SrMg₂In₄ (space group I4/mmm) was studied in DFT-r2SCAN, where its optical reflectivity R at 450 nm equals 73 %, its optical reflectivity R at 550 nm equals 71 %, its optical reflectivity R at 633 nm equals 70 % and its optical reflectivity R at 650 nm equals 70 %.
Within DFT-r2SCAN, Zr₄SnN₂S (space group P-6m2) is found to have an optical reflectivity R at 450 nm of 53 %, an optical reflectivity R at 550 nm of 55 %, an optical reflectivity R at 633 nm of 55 % and an optical reflectivity R at 650 nm of 56 %.